a-In–Ga–Zn–O with cation ratio In:Ga:Zn = 2:1:1, 18 Zn atoms, defect-free, quenched sample 7; r²SCAN (remark: not checked against measurements; a learned potential made the glass); standard deviation over atoms of the initial-state Zn 1s shift: 0.28 eV; lowest initial-state Zn 1s binding-energy shift (relative to their mean): -0.41 eV; highest initial-state Zn 1s binding-energy shift (relative to their mean): 0.70 eV
a-In–Ga–Zn–O with cation ratio In:Ga:Zn = 5:1:3, 24 Zn atoms, defect-free, quenched sample 4; r²SCAN (remark: not checked against measurements; a learned potential made the glass); standard deviation over atoms of the initial-state Zn 1s shift: 0.28 eV; lowest initial-state Zn 1s binding-energy shift (relative to their mean): -0.40 eV; highest initial-state Zn 1s binding-energy shift (relative to their mean): 0.65 eV
a-In–Ga–Zn–O with cation ratio In:Ga:Zn = 4:2:3, 24 Zn atoms, defect-free, quenched sample 1; r²SCAN (remark: not checked against measurements; a learned potential made the glass); standard deviation over atoms of the initial-state Zn 1s shift: 0.30 eV; lowest initial-state Zn 1s binding-energy shift (relative to their mean): -0.52 eV; highest initial-state Zn 1s binding-energy shift (relative to their mean): 0.86 eV
a-In–Ga–Zn–O with cation ratio In:Ga:Zn = 2:1:2, 28 Zn atoms, defect-free, quenched sample 1; r²SCAN (remark: not checked against measurements; a learned potential made the glass); standard deviation over atoms of the initial-state Zn 1s shift: 0.19 eV; lowest initial-state Zn 1s binding-energy shift (relative to their mean): -0.36 eV; highest initial-state Zn 1s binding-energy shift (relative to their mean): 0.32 eV
a-InGaZnO4 (cooling rate 3 K/ps), 24 Zn atoms, defect-free, quenched sample 3; r²SCAN (remark: not checked against measurements; a learned potential made the glass); standard deviation over atoms of the initial-state Zn 1s shift: 0.25 eV; lowest initial-state Zn 1s binding-energy shift (relative to their mean): -0.49 eV; highest initial-state Zn 1s binding-energy shift (relative to their mean): 0.41 eV
a-In–Ga–Zn–O with cation ratio In:Ga:Zn = 1:3:2, 24 Zn atoms, defect-free, quenched sample 3; r²SCAN (remark: not checked against measurements; a learned potential made the glass); standard deviation over atoms of the initial-state Zn 1s shift: 0.33 eV; lowest initial-state Zn 1s binding-energy shift (relative to their mean): -0.68 eV; highest initial-state Zn 1s binding-energy shift (relative to their mean): 0.72 eV
amorphous Ga-Zn-O with Ga:Zn = 2:1, 24 Zn atoms, defect-free, quenched sample 2; r²SCAN (remark: not checked against measurements; a learned potential made the glass); standard deviation over atoms of the initial-state Zn 1s shift: 0.33 eV; lowest initial-state Zn 1s binding-energy shift (relative to their mean): -0.53 eV; highest initial-state Zn 1s binding-energy shift (relative to their mean): 0.58 eV